DFT results

At the PBEsol level, Hf3Sn [P6_3/mmc, #194] (remark: doubtful: the cell is unstable against strain in DFT) shows a c11 of 133.9 GPa, a c12 of 150.0 GPa, a c13 of 76.64 GPa, a c33 of 219.1 GPa and a c44 of 44.07 GPa.